Simulation summary

formula; case; theory; remark; result
bare Ir(111) slab; O atom (bonded to 3 Ir of the surface) of reacted O3 (split into O2 (on Ir) and O (on Ir)), coverage 0.98 per nm²; r²SCAN+rVV10; other products may be lower; "shortest O–Ir_surf bond distance 2.03 Å; maximum bond length r_max(O–Ir_surf) 2.04 Å; height along the surface normal, measured from the adsorbate-free slab's topmost heavy atom 1.3 Å"
bare IrO2(110); "surface O atom (bonded to 3 Ir; 2.4 Å below the surface's top heavy atom; one of 6 alike)"; r²SCAN+rVV10; the thin slab distorts; "distance from O to its nearest bonded Ir neighbour 1.95 Å; max. O-Ir bond distance 2.00 Å"